CrCsO₈W₂ in No. 164 by r2SCAN + SOC -> magnetocrystalline anisotropy coefficient 0.29 MJ/m³, E_MCA 0.42 meV per magnetic atom
BGO (bismuth germanate), vacancy on the Ge sublattice (V_Ge), in the growth that favours it most by r2SCAN with HSE06 band edges -> E_form (EF at midgap) 2.82 eV
InSeTe₂ in No. 11, free carriers (electrons) by r2SCAN + SOC (remark: The undoped crystal's own electrons and holes change the coefficient by 10 μV/K or more up to 10²¹ per cm³ at 300 K, up to 10²¹ at 600 K and up to 10²¹ at 900 K, and the second set's often at heavier doping and lower temperature too. Those values, of which some even have their sign reversed, hang on the overlap, and on giving electrons and holes the same relaxation time. r2SCAN can close a real gap) -> thermopower at 300 K for a doping level of 1e+21 cm⁻³ 1 μV K⁻¹
Au₂Pd₂V in No. 139 by DFT (r2SCAN) -> principal EFG component Vzz at the Au site 2.58 ×10²¹ V/m², EFG asymmetry parameter η at the Au site 0.20, Au quadrupolar coupling magnitude 34.2 MHz, position of the highest-frequency peak in the gold NQR spectrum 17.2 MHz
MnPd₃Sb₄Sr₂ in No. 115 by DFT (r2SCAN) -> elastic stiffness C44 17.5 GPa
Ir2ZrAl in P4/mmm, 193Ir Mössbauer spectrum by DFT (r2SCAN) -> ΔEQ(Ir) -0.68 mm/s, principal EFG component Vzz at the Ir site -4.39 ×10²¹ V/m², EFG asymmetry parameter η at the Ir site 0.00
Ag₂EuS₄Si in No. 23 by r2SCAN+U -> Curie–Weiss temperature -3.1 K
AuCsS₃U in No. 63 by r2SCAN+rVV10 -> principal EFG component Vzz at the Au site -17.9 ×10²¹ V/m², EFG asymmetry parameter η at the Au site 0.13